Formula	Space group	Method	Result
Nb2Co3NiSi4	P-4m2	PBEsol+DMFT	long-time d-shell moment in the paramagnet (maximum over sites) 0.291 Bohr magnetons; instantaneous d-shell moment (maximum over sites) 1.737 Bohr magnetons; quasiparticle mass renormalisation 1.321
Sc2Rh4Cu2B	No. 139	MS0	electronic DOS in a window of about ±0.2 eV centered on the Fermi energy 0.298 states/eV per atom